DFT results

Compound; Space group; Method; Result
IrAl₄; No. 12; r2SCAN; "energy above the convex hull of competing phases 85 meV per atom; DOS at EF 0.26 per eV per atom"
LiCaTiTaO₆; No. 86; r2SCAN; energy above the convex hull of competing phases 25 meV per atom